When a surface Ir atom (bonded to H and 9 Ir, and to N of the adsorbate; 0.1 Å above the adsorbate-free surface's top heavy atom) beside the adsorbed product of the step NMe2* → MeN=CH2* + H* (earlier: NMe2 is adsorbed alone) on pristine Ir(111) (coverage 0.98 per nm²) is calculated with r2SCAN on r2SCAN+rVV10 geometries (remark: the product may have lower forms), the ground-state Bader charge of Ir is 0.17 e and the Bader atomic charge q(Ir) in the core-hole final state, hole charge counted is 0.01 e.